Calculated properties

## 4H-SiC (space group P6₃mc), Sc substituting for Si paired with Sc substituting for Si, 4H polytype, charge -1, spin 1/2, on the quasi-cubic site of Si and the quasi-cubic site of Si, about C1 symmetry, nucleus: C with 4 Si at 1.87 to 1.90 Å, 2.85 Å from the atom with the most spin
HSE06 results
smallest-magnitude principal value of the ¹³C hyperfine tensor: 8.32 MHz
¹³C hyperfine principal value A2 (intermediate in magnitude): 8.38 MHz
¹³C hyperfine principal value Azz (largest in magnitude): 29.9 MHz
part of the ¹³C hyperfine constant a_iso due to core-electron spin polarization: -7.69 MHz

## diamond (C), substitutional B paired with substitutional B, charge -1, spin 1/2, about D3d symmetry, nucleus: C with 4 C at 1.53 to 1.55 Å, 2.54 Å from the atom with the most spin, mean of 12 alike
HSE06 results
smallest-magnitude principal value of the ¹³C hyperfine tensor: -0.18 MHz
¹³C hyperfine principal value A2 (intermediate in magnitude): 1.13 MHz
¹³C hyperfine principal value Azz (largest in magnitude): -1.17 MHz
part of the ¹³C hyperfine constant a_iso due to core-electron spin polarization: -0.42 MHz